OH-terminated amorphous SiO₂ (4.1 OH nm⁻²), reaction C2H3O2* + H2O → AcOH + OH* at a full inhibitor layer of acetic acid (bound by AcOH + OH* → C2H3O2* + H2O; 3.4 per nm²), 1.45 nm² periodic slab, gas held at 10 Pa
functional: transition-state theory on rev-vdW-DF2//r²SCAN+rVV10
remark: r2SCAN+rVV10 missed its lab check on layers' densities and losses; one patch of a glass that a learned potential made; the slab has a lower form
Arrhenius activation energy of desorption of the gaseous product (250 °C): 0.46 eV
log10 of the rate constant of desorption of the gaseous product in s⁻¹ (250 °C): 11.9